{"compound": "ordered Mg0.5Zn0.5O", "space_group": "P3m1, #156", "system": "+3% [11-20] uniaxial strain", "method": "r2SCAN", "lowest zone-center optical phonon frequency (negative if imaginary) [1/cm]": 135.9, "direction-averaged optical dielectric constant": 3.455, "directionally averaged long-wavelength refractive index": 1.859}